crystal  space group  theory  B_0 [GPa]
LaO6SbTa  P312  CHGNet 0.3.0 (machine-learned potential)  118
FePtBi6  C2/m  PET-OMat-S (machine-learned potential)  50